| Compound | Symmetry | System | Theory | Remark | Surface energy [J/m2] |
|---|---|---|---|---|---|
| SrZrSi₂O₇ | P2₁/c | (011) surface | r2SCAN meta-GGA | - | 1.15 |
| Pt₂In₃ | P3̄m1 | (011̄1) surface | r2SCAN meta-GGA | - | 0.87 |
| Rb₂Ti₄O₉ | C2/m | (001) surface | r²SCAN+U | - | 0.55 |
| DyPd15Sn4 | P4/mmm | (112) surface | r2SCAN meta-GGA | - | 1.48 |
| La₂Ni₄AlSi₃ | P4̄m2 | (104) surface, NM calculation | r2SCAN meta-GGA | - | 1.50 |
| Os₂Ge₃ | P4̄c2 | (102) surface | r2SCAN meta-GGA | may be polar | 1.69 |
| CdGaAlTe₄ | I4̄ | (102) surface | r2SCAN meta-GGA | - | 0.41 |
| PbTi₂O₆ | C2/m | (001) surface | r2SCAN meta-GGA | - | 1.03 |